- Mg14CrGa (P-6m2), neutral Mg vacancy (next to 2 Ga and 10 Mg), 32-atom cell: HSE06 density of states within about 0.4 eV of the Fermi level 0.338 states/eV per atom, spin polarisation near the Fermi level -5.85 %, largest spin moment on one atom 4.343 μB